DFT results

With r2SCAN meta-GGA, we obtain for SrPd<sub>5</sub>As<sub>3</sub> (space group Cmcm) a density of 8.41 g/cm³, an energy above competing phases of 14 meV/atom, a cohesive energy of 4.07 eV/atom and a states at Fermi level of 0.38 per eV per atom.